We ran DFT-PBEsol on Ca₆IrAg₅ (1 0 0) (Cmmm) (7.6 Å film) (remark: doubtful) and found that its density of states within about 0.2 eV of the Fermi level is 0.468 states/eV per atom.
We ran DFT-HSE06 on U₂SbN₂ (1 0 1) (I4/mmm) (3.6 Å film) and found that its density of states within about 0.2 eV of the Fermi level is 0.265 states/eV per atom, its spin polarisation near the Fermi level is 51.02 % and its largest spin moment on one atom is 1.385 μB.
We ran r2SCAN+SOC on Zr₂AuAg (1 1 0) (P4/mmm) (4.3 Å film) and found that its density of states within about 0.2 eV of the Fermi level is 1.266 states/eV per atom.
When TaNiGa (11-20) (P-6m2) (10.3 Å film) is calculated with optPBE-vdW, the density of states within about 0.2 eV of the Fermi level is 0.828 states/eV per atom.
We ran DFT-PBEsol on RhPtPd₄ (0 0 1) (C2/m) (4.2 Å film) and found that its density of states within about 0.2 eV of the Fermi level is 2.219 states/eV per atom.
We ran r2SCAN+SOC on Ti₂Ge (10-10) (P-62m) (17.9 Å film) and found that its density of states within about 0.2 eV of the Fermi level is 0.792 states/eV per atom.
When CrRh₅ (10-10) (P-62m) (8.0 Å film) is calculated with DFT-PBEsol, the density of states within about 0.2 eV of the Fermi level is 1.598 states/eV per atom.
We ran DFT-r2SCAN on CaZr₄Zn₅ (1 0 1) (P4/mmm) (9.9 Å film) and found that its density of states within about 0.2 eV of the Fermi level is 0.837 states/eV per atom.
When a thin (111)-oriented layer of V (about 8 Å thick, with Ta for the outermost V) is calculated with DFT (LDA), the density of states within about 0.2 eV of the Fermi level is 1.472 states/eV per atom.
When PdAl (1 1 0) (P2₁3) (6.9 Å film) is calculated with DFT-r2SCAN, the density of states within about 0.2 eV of the Fermi level is 0.405 states/eV per atom.
We ran DFT-HSE06 on Co₄Ni (0 0 1) (Immm) (6.1 Å film) and found that its density of states within about 0.2 eV of the Fermi level is 0.323 states/eV per atom, its spin polarisation near the Fermi level is -36.58 % and its largest spin moment on one atom is 2.098 μB.
When a thin (100)-oriented layer of Au₂Cu₈Ge (about 13 Å thick (on the ordered crystal's own axes), with Hg for the outermost Au) is calculated with DFT-HSE06, the density of states within about 0.2 eV of the Fermi level is 0.295 states/eV per atom.
We ran DFT-PBEsol on Ni₈ZnSi₂ (0 1 0) (Immm) (9.3 Å film) and found that its density of states within about 0.2 eV of the Fermi level is 0.965 states/eV per atom.
When a thin (110)-oriented layer of Nb₄W₃Mo₄ (about 9 Å thick (on the ordered crystal's own axes), with Ta for the outermost W) is calculated with DFT-r2SCAN, the density of states within about 0.2 eV of the Fermi level is 0.728 states/eV per atom.
When Hf₄Se (1 0 0) (I-42d) (16.5 Å film) is calculated with DFT-HSE06, the density of states within about 0.2 eV of the Fermi level is 0.398 states/eV per atom.
We ran DFT-r2SCAN on La₂Pd₄InAl (10-10) (P-3m1) (3.9 Å film) and found that its density of states within about 0.2 eV of the Fermi level is 0.706 states/eV per atom.
When the (100) surface of BaFeSi3 (I4mm) (10.6 Å film) is calculated with HISS, the density of states within about 0.2 eV of the Fermi level is 0.158 states/eV per atom, the spin polarisation near the Fermi level is 12.28 % and the largest spin moment on one atom is 2.802 μB.
When AgCu₃Au₄Sn₄ (0 1 0) (C2/m) (6.5 Å film) is calculated with r2SCAN+D3(BJ)-ATM (remark: doubtful: the k-mesh, or the interpolation on it, may be too coarse), the density of states within about 0.2 eV of the Fermi level is 0.278 states/eV per atom.
We ran rev-vdW-DF2 on Pd₂Ga₂Al (11-20) (P-3m1) (8.4 Å film) (remark: doubtful) and found that its density of states within about 0.2 eV of the Fermi level is 0.416 states/eV per atom.
When HfTa₅W₆ (0 0 1) (Immm) (20.5 Å film) is calculated with DFT (LDA), the density of states within about 0.2 eV of the Fermi level is 0.900 states/eV per atom.
When TiAu4 (I4/m) is calculated with SOGGA (remark: doubtful: the average over energy may be far from the value at the Fermi level itself, and can even change the other way), the density of states within about 0.2 eV of the Fermi level is 0.689 states/eV per atom.
When a thin (001)-oriented layer of TiGa₂ (about 12 Å thick) is calculated with DFT-PBEsol, the density of states within about 0.2 eV of the Fermi level is 0.419 states/eV per atom.
When Mo₂GaC MAX phase (10-10) (13.1 Å film) is calculated with HISS, the density of states within about 0.2 eV of the Fermi level is 0.474 states/eV per atom.
We ran MS-PBEl on a (001) film of NbGe (about 10 Å thick, with Ta for the outermost Nb) and found that its density of states within about 0.2 eV of the Fermi level is 0.446 states/eV per atom.
We ran DFT-PBEsol on the (001) surface of TiTa2Ge3Si3 (C2) (13.3 Å film) and found that its density of states within about 0.2 eV of the Fermi level is 0.616 states/eV per atom.
When a thin (001)-oriented layer of Al (about 12 Å thick, with Nb for the outermost Al) is calculated with DFT-PBEsol, the density of states within about 0.2 eV of the Fermi level is 0.877 states/eV per atom.
We ran DFT-PBEsol on a thin (110)-oriented layer of MgSc₂Ir (about 9 Å thick (on the ordered crystal's own axes)) and found that its density of states within about 0.2 eV of the Fermi level is 0.780 states/eV per atom.
When Sc₂HfB₆ (P6/mmm) is calculated with DFT-PBEsol, the density of states within about 0.2 eV of the Fermi level is 0.246 states/eV per atom, the shear modulus (Hill average) is 227.3 GPa, the Young's modulus (Hill average) is 507.7 GPa, the elastic constant C11 is 558.7 GPa, the elastic constant C12 is 54.91 GPa and the elastic constant C13 is 85.06 GPa.
We ran DFT (LDA) on Sc₂InN (10-10) (P6₃/mmc) (11.2 Å film) and found that its density of states within about 0.2 eV of the Fermi level is 0.623 states/eV per atom.
We ran DFT-HSE06 on RhCo₃Ni₂Al₆ (0 0 1) (C2/m) (12.2 Å film) and found that its density of states within about 0.2 eV of the Fermi level is 0.216 states/eV per atom, its spin polarisation near the Fermi level is 9.39 % and its largest spin moment on one atom is 1.619 μB.
When Ta₄Co₅ (1 0 0) (I4/mmm) (4.0 Å film) is calculated with MVS, the density of states within about 0.2 eV of the Fermi level is 1.082 states/eV per atom, the spin polarisation near the Fermi level is -33.03 % and the largest spin moment on one atom is 1.802 μB.
When AuAg (0 0 1) (Pmma) (10.0 Å film) is calculated with DFT-r2SCAN, the density of states within about 0.2 eV of the Fermi level is 0.263 states/eV per atom.